Calculated properties

Calculations on strontium azide (Sr(N$_3$)$_2$) in Fddd with derived from VASP (r2SCAN) and from the RPA on formation and cohesion (on r2SCAN's orbitals) yield a RPA formation energy minus that of the density functional of 0.21 eV/atom. With derived from VASP (r2SCAN) and from the RPA on formation and cohesion (on r2SCAN's orbitals), we obtain for SrN2 in I4/mmm a RPA formation energy minus that of the density functional of 0.17 eV/atom.